At the r2SCAN+SOC level, Rb2Au3 (space group Immm) (structure optimized with r2SCAN, axes chosen so that c > b > a) shows a product of bulk resistivity and electron mean free path for current along a, with constant mean free path of 24.1 ×10⁻¹⁶ Ω m², a resistivity–mean free path product for transport along b, constant-λ approximation of 23.1 ×10⁻¹⁶ Ω m², a product of bulk resistivity and electron mean free path for current along c, with constant mean free path of 81.3 ×10⁻¹⁶ Ω m² and a ρλ (constant λ, from direction-averaged σ) of 30.9 ×10⁻¹⁶ Ω m². According to r2SCAN+SOC, bcc thallium (r²SCAN geometry) (remark: the lattice has imaginary phonons at 295 K in one or more functionals) has a resistivity–mean free path product, constant-λ approximation of 10.5 ×10⁻¹⁶ Ω m².